First-principles data

| formula | symmetry | system | functional | remark | result |
|---|---|---|---|---|---|
| wurtzite InN | P6<sub>3</sub>mc | substitutional Ru on the In site | r²SCAN with HSE06 band edges | a further charge may be stable; this method missed its lab check | most positive thermodynamically stable charge state 3 e |
| atomic B adsorbed on Ir(111) | - | - | rev-vdW-DF2 | - | nearest surface Ir distance from adsorbate B 2.01 Å |